Computed values

- Ti3CrC4 in R-3m, Sc substituting for Ti (site 2 of 2), 1 in 12: DFT (PBEsol) (remark: doubtful: the cells may differ in a second way, such as a distortion that only some of them made, so their differences needn't come from the stated change) substitution energy 1.2 eV
- RbKAuBi in Ama2, Sn substituting for Bi, 1 in 8: DFT (PBEsol) substitution energy 0.7 eV
- LaScBi2O6 in R3, Si dopant on a Bi site (Si_Bi) (site 2 of 2), 1/6 substitution: HSE06 hybrid DFT (remark: doubtful: it includes the strain energy of another functional's geometry) substitution energy -3.7 eV
- ordered Ga0.5Al0.5As0.5Sb0.5 in R3m, Pb dopant on a Ga site (Pb_Ga) (next to 4 As), 1/8 substitution: r2SCAN meta-GGA substitution energy 1.4 eV
- CsCl-type RhAl, Ge dopant on a Rh site (Ge_Rh), 1/32 substitution: r2SCAN+rVV10+SOC (remark: doubtful) substitution energy 3.9 eV
- Ti3GaN2 in P6_3/mmc, C dopant on a N site (C_N), 1/16 substitution: OFR2 (remark: doubtful: it includes the strain energy of another functional's geometry) substitution energy 1.6 eV
- Cu3Si in C2/m, Bi dopant on a Si site (Bi_Si), 1/8 substitution: r2SCAN meta-GGA substitution energy 1.9 eV
- YRu2CP in C2/c, Ca substituting for Y, 1 in 6: r2SCAN+SOC (remark: doubtful: it includes the strain energy of another functional's geometry) substitution energy 1.0 eV